Computed values

The (010) surface of Sc5GeS5 in C2/m was studied in r2SCAN meta-GGA, where its work function equals 3.74 eV.